* silica(10-10) [P3$_{2}$21] covered by CuBS$_{2}$(101) [I-42d]: r²SCAN+rVV10 with HSE06 band edges valence band offset ΔE$_{v}$ (positive if lower in SiO$_{2}$) 3.70 eV
* P-3m1 CaZn2As2(0001) on I4/mmm Ca2ZnN2(001), fit 2: r²SCAN+rVV10 with HSE06 band edges valence band offset ΔE$_{v}$ (positive if lower in Ca$_{2}$ZnN$_{2}$) 0.895 eV, conduction band offset ΔE$_{c}$ (positive if lower in Ca$_{2}$ZnN$_{2}$) 0.510 eV
* F-43m ZnTe(110) on Ia-3 Ho2O3(110): r²SCAN+rVV10 with HSE06 band edges (remark: 4f levels left out) valence band offset ΔE$_{v}$ (positive if lower in Ho$_{2}$O$_{3}$) 2.37 eV, conduction band offset ΔE$_{c}$ (positive if lower in Ho$_{2}$O$_{3}$) -1.13 eV
* zinc sulfide (110) [F-43m] covered by beryllium selenide (110) [F-43m]: r²SCAN+rVV10 with HSE06 band edges valence band offset ΔE$_{v}$ (positive if lower in ZnS) 0.405 eV, conduction band offset ΔE$_{c}$ (positive if lower in ZnS) 0.337 eV
* Fm-3m Na2Se(111) on R-3m Al4C3(0001): r²SCAN+rVV10 with HSE06 band edges valence band offset ΔE$_{v}$ (positive if lower in Al$_{4}$C$_{3}$) -1.07 eV, conduction band offset ΔE$_{c}$ (positive if lower in Al$_{4}$C$_{3}$) -0.264 eV
* YCuS$_{2}$(100) [Pnma] covered by AgCu$_{2}$PS$_{4}$(010) [Pmn2$_{1}$]: r²SCAN+rVV10 with HSE06 band edges valence band offset ΔE$_{v}$ (positive if lower in YCuS$_{2}$) 0.241 eV, conduction band offset ΔE$_{c}$ (positive if lower in YCuS$_{2}$) 0.0841 eV
* boron nitride (100) [F-43m] covered by BaCu$_{2}$O$_{2}$(001) [I4$_{1}$/amd]: r²SCAN+rVV10 with HSE06 band edges valence band offset ΔE$_{v}$ (positive if lower in BN) -0.191 eV, conduction band offset ΔE$_{c}$ (positive if lower in BN) -3.40 eV
* barium oxide (100) [Fm-3m] covered by lithium oxide (111) [Fm-3m]: r²SCAN+rVV10 with HSE06 band edges valence band offset ΔE$_{v}$ (positive if lower in BaO) -0.743 eV, conduction band offset ΔE$_{c}$ (positive if lower in BaO) 2.70 eV
* LaSb$_{5}$O$_{12}$(10-14) [R-3m] covered by thorium disulfide (011) [Pnma]: r²SCAN+rVV10 with HSE06 band edges valence band offset ΔE$_{v}$ (positive if lower in LaSb$_{5}$O$_{12}$) 2.22 eV, conduction band offset ΔE$_{c}$ (positive if lower in LaSb$_{5}$O$_{12}$) -0.832 eV
* copper indium diselenide (110) [I-42d] covered by thorium dioxide (110) [Fm-3m]: r²SCAN+rVV10 with HSE06 band edges valence band offset ΔE$_{v}$ (positive if lower in CuInSe$_{2}$) -2.92 eV, conduction band offset ΔE$_{c}$ (positive if lower in CuInSe$_{2}$) 2.37 eV
* cuprous oxide (110) [Pn-3m] covered by bismuth indate (010) [Pna2$_{1}$]: r²SCAN+rVV10 with HSE06 band edges valence band offset ΔE$_{v}$ (positive if lower in Cu$_{2}$O) -1.56 eV, conduction band offset ΔE$_{c}$ (positive if lower in Cu$_{2}$O) 0.328 eV
* barium stannate (100) [Pm-3m] covered by potassium lutetium sulfide (10-14) [R-3m]: r²SCAN+rVV10 with HSE06 band edges valence band offset ΔE$_{v}$ (positive if lower in BaSnO$_{3}$) 2.05 eV, conduction band offset ΔE$_{c}$ (positive if lower in BaSnO$_{3}$) 2.75 eV
* R-3c LaAlO3(10-14) on P21/m ZrSe3(001): r²SCAN+rVV10 with HSE06 band edges valence band offset ΔE$_{v}$ (positive if lower in ZrSe$_{3}$) -1.62 eV, conduction band offset ΔE$_{c}$ (positive if lower in ZrSe$_{3}$) 2.67 eV
* lithium orthoniobate (110) [I-43m] covered by germanium nitride (10-10) [P31c]: r²SCAN+rVV10 with HSE06 band edges valence band offset ΔE$_{v}$ (positive if lower in Li$_{3}$NbO$_{4}$) 2.62 eV, conduction band offset ΔE$_{c}$ (positive if lower in Li$_{3}$NbO$_{4}$) 0.959 eV
* indium monoselenide (0001) [P-6m2] covered by lithium cyanamide (101) [I4/mmm]: r²SCAN+rVV10 with HSE06 band edges valence band offset ΔE$_{v}$ (positive if lower in InSe) 0.377 eV, conduction band offset ΔE$_{c}$ (positive if lower in InSe) 4.19 eV
* gallium arsenide (110) [F-43m] covered by lanthanum oxyfluoride (100) [P4/nmm]: r²SCAN+rVV10 with HSE06 band edges valence band offset ΔE$_{v}$ (positive if lower in GaAs) -3.41 eV, conduction band offset ΔE$_{c}$ (positive if lower in GaAs) 1.67 eV